DFT results

formula	space group	method	result
orthorhombic InZnON	Pmc2<sub>1</sub>, #26	DFT (r2SCAN)	O a-axis RMS displacement at 298 K 0.088 Å; b-axis RMS displacement of O at 298 K 0.082 Å; u<sub>rms</sub>,∥c(O, 298 K) 0.084 Å; b-axis RMS displacement of N at 298 K 0.085 Å; u<sub>rms</sub>,∥c(N, 298 K) 0.081 Å
CaCoC2	Amm2	DFT (r2SCAN)	mean net atomic charge of Ca from Bader analysis 1.45 e; mean net atomic charge of Co from Bader analysis 0.32 e; mean net atomic charge of C from Bader analysis -0.89 e